AgNi₂Sc₃ (space group P4/mmm) (+1.2% biaxial strain in the (100) plane) was studied in OFR2, where its DOS near EF (about ±0.2 eV) equals 0.729 states/eV per atom.

Ga₅N₄P (space group I4̄m2) (+0.5% biaxial strain in the (001) plane) was studied in GGA-PBEsol, where its DOS near EF (about ±0.2 eV) equals 0.048 states/eV per atom, its E(ε) − E(0) equals 0.335 meV atom⁻¹ and its average in-plane stress (tensile positive) equals 0.999 GPa.

Within GGA-PBEsol, Co₃Fe₅NiPd (space group Cm) (+1.5% uniaxial strain along [010]) is found to have a DOS near EF (about ±0.2 eV) of 0.823 states/eV per atom, a spin polarisation near the Fermi level of -61.62 %, a largest on-site spin moment of 2.776 μ_B, an E(ε) − E(0) of 1.528 meV atom⁻¹ and a stress along the uniaxial loading direction (positive for tension) of 3.036 GPa.

Within r²SCAN, CoO₄V (space group Cmmm) (-2% biaxial strain in the (100) plane) is found to have a DOS near EF (about ±0.2 eV) of 0.352 states/eV per atom, an E(ε) − E(0) of 16.17 meV atom⁻¹ and an average in-plane stress (tensile positive) of -14.48 GPa.